Computed values

crystal; symmetry; case; functional; remark; result; lab value
AgAu2PS4; I-42m; -; PET-OMat-S+D3(BJ) (machine-learned potential); -; heat of formation -0.09 eV atom⁻¹; -
Nb2W2CN3; Pm; -; DFT-PBEsol; -; Debye temperature (elastic) 676.5 K; -
KRb3Pd2H4; Amm2; -2.4% uniaxial strain along [010]; DFT-PBEsol; without LO-TO splitting; maximum zone-center phonon frequency (no LO-TO splitting) 1695 cm⁻¹; -
orthorhombic Sc2NiBi; #38; -; PET-OMat-S (machine-learned potential); -; wavenumber of the lowest-lying optical phonon at the Brillouin zone centre (negative if imaginary) 71.27 cm⁻¹; -
TaNi5; Cmmm; -2.25% biaxial strain in the (001) plane; r²SCAN+rVV10; -; "mean density of states in a window of roughly ±0.2 eV centred on EF 0.765 states/eV per atom; E_strain 12.03 meV per atom; avg. in-plane stress (+ = tension) -7.744 GPa"; -
hexagonal Au3Si; #194; -; DFT (r2SCAN); -; "volumetric mass density 14.80 g/cm^3; ⟨d⟩ from the Au site to its 12 NNs 2.918 Å"; -
monoclinic Li2CdSiSe2STe; #8; -; DFT (r2SCAN); -; "volumetric mass density 4.004 g/cm^3; average distance from each atom to its closest neighbor 2.351 Å; cell length a 8.220 Å; lattice constant b 8.172 Å; unit-cell edge length c 7.026 Å; ∠(a, c) of the conventional cell 124.0 degrees"; -
orthorhombic Cu2Si2S3O3; #25; -; r²SCAN+D3(BJ); doubtful: the cell and its end members may not have kept one structure; energy relative to the composition-weighted average of CuSiO3 and CuSiS3 in their Pmma forms 135.6 meV per atom; -
tetragonal IrRh; #123; -; DFT (LDA); -; "mean density of states in a window of roughly ±0.2 eV centred on EF 1.113 states/eV per atom; Fermi velocity averaged over the Fermi surface 5.925 10⁵ m/s"; -
stannite copper manganese tin selenide; -; biaxially strained by -1% in the (001) plane; DFT (r2SCAN); -; "cell length a 5.706 Å; unit-cell edge length c 11.55 Å; volumetric mass density 5.443 g/cm^3; average distance from each atom to its closest neighbor 2.447 Å; min. Cu–1NN distance 2.410 Å; distance from Cu to its farthest first-shell neighbor 2.410 Å"; unstrained Cu2MnSnSe4 (tetragonal, I-42m): a = 5.764 Å, density 5.42 g/cm³ (X-ray density)
scheelite-type strontium molybdate; -; biaxially strained by +3% in the (100) plane; hybrid DFT (HSE06); -; calculated minimum direct energy gap 5.190 eV; -
B2 nickel monoaluminide; #221; uniaxial strain ∥ [110]: +2%, transverse dimensions constant; optB88-vdW; -; wavenumber of the lowest-lying optical phonon at the Brillouin zone centre (negative if imaginary) 253.2 cm⁻¹; -
monoclinic In3AlSbPAs2; #8; -; PET-MAD-S 1.6 (machine-learned potential); without LO-TO splitting; maximum zone-center phonon frequency (no LO-TO splitting) 357 cm⁻¹; -
TaAgPtZn; I-4m2; -; DFT-PBEsol; -; "mean density of states in a window of roughly ±0.2 eV centred on EF 0.299 states/eV per atom; Fermi velocity averaged over the Fermi surface 2.814 10⁵ m/s; GH 40.61 GPa; VRH-averaged elastic modulus E 114.0 GPa; single-crystal elastic constant C11 251.6 GPa; single-crystal elastic constant C12 136.7 GPa"; -
monoclinic Mo3S5Se; #8; -; optB88-vdW; -; calculated bandgap energy 0.00 eV; -
tetragonal In5GaAs6; #115; in the unit cell of In5GaP6; B3PW91; -; calculated bandgap energy 1.37 eV; -